L12 Fe3Ge, (111) facet, slab thickness = 10.5 Å
functional: r2SCAN meta-GGA
magnetization M: 1.9 μB per atom

TiCu, (100) slab, ca. 8 Å thick, outermost copper exchanged for cobalt
functional: vdW-DF-cx
magnetization M: 0.0 μB per atom

CrSiS3, sheet
functional: DFT (PBE)
remark: not the ground state
magnetization M: 0.6 μB per atom

WCo (P-6m2), (11-20) surface, 4.0 Å film
functional: DFT (PBEsol)
magnetization M: 0.6 μB per atom